First-principles data

1. ferroelectric LiNbO3 (R3c), Mn on Nb's site, in the growth that favours it most, with chemical potentials relative to the elements of -4.14 eV for Mn and -7.55 eV for Nb: r2SCAN with HSE06 band edges (remark: not checked against measurements) defect formation energy at the valence band maximum (q = +2) -0.14 eV, defect formation energy at the valence band maximum (q = +1) 1.00 eV, defect formation energy at the valence band maximum (q = 0) 2.36 eV, defect formation energy at the valence band maximum (q = -1) 3.87 eV, defect formation energy at the valence band maximum (q = -2) 7.20 eV, defect formation energy at the valence band maximum (q = -3) 10.82 eV